## RuPt3 [P4/mmm]
r2SCAN results
Fermi-surface average of v_F: 4.155 10⁵ m/s

## BaMnS2O8 [R-3]
r2SCAN results
maximum local spin moment: 4.465 μB